DFT results

Q: What does r2SCAN on PBEsol geometries give for randomly placed interstitial H atoms in Ti (P63/mmc) (3.1 per 100 lattice sites)?
A: The estimated relative weight of Ti states in the Fermi-level PDOS is 100 % and the estimated relative weight of H states in the Fermi-level PDOS is 0.0 %.

Task: estimate the HSE06-D3(BJ)//r2SCAN+rVV10 with a CCSD(T) cluster correction result for the etch step (*N)2(*NH)Si(OH) + HF(g) → (*N)2(*NH)SiF + H2O(g) (HF replacing OH) on β-Si3N4(0001) surface with 6.0 NH2 groups and 6.0 NH groups per nm² (computational cell spanning 1.50 nm² in the surface plane) (remark: r2SCAN+rVV10 missed its lab check on barriers).
Answer: ΔE‡ relative to the adsorbed reactants 1.75 eV, ΔETS vs. isolated reactants 1.13 eV and backward barrier from the surface-bound products 1.82 eV